Computed values

## Re3Se7Br7 (P31c, #159), selenium-site arsenic (AsSe)
the study of a defect (r2SCAN+rVV10, along one configuration coordinate) results
Huang-Rhys factor of the defect: 9.4
room-temperature spectral width of the acceptor emission: 0.24 eV

## X2-Y2SiO5 (C2/c, #15), oxygen-site nitrogen (NO)
the study of a defect (r2SCAN, along one configuration coordinate) results
Huang-Rhys factor of the defect: 19.3
room-temperature spectral width of the acceptor emission: 0.749 eV

## Cu2GeTeS2 (Imm2, #44), copper-site tungsten (WCu)
the study of a defect (r2SCAN, along one configuration coordinate) results
Huang-Rhys factor of the defect: 85.7

## moissanite-6H (SiC), carbon-site boron (BC)
the study of a defect (r2SCAN, along one configuration coordinate) results
Huang-Rhys factor of the defect: 3.7
room-temperature spectral width of the acceptor emission: 0.42 eV